Simulation summary

Calculations on the Cl dopant at the O site of amorphous Ga-Zn-O with cation ratio Ga:Zn = 1:2 (charge +1, as a chloride ion, with Cl bonded to Ga at 2.28 Å, Ga at 2.44 Å, Zn at 2.71 Å) with r2SCAN (remark: a learned potential made the glass) yield a highest defect-mode frequency in the harmonic, fixed-host approximation of 311 cm⁻¹ and a Bader charge on that Cl atom of -0.66 e.

With r2SCAN, we obtain for O_i in low-density a-InGaZnO4 (ρ = 5.53 g/cm³) (charge -2, as an oxide ion, with O bonded to Zn at 1.92 Å, Zn at 2.02 Å, In at 2.13 Å, In at 2.20 Å) (remark: a learned potential made the glass) a highest defect-mode frequency in the harmonic, fixed-host approximation of 572 cm⁻¹ and a Bader charge on that O atom of -1.29 e.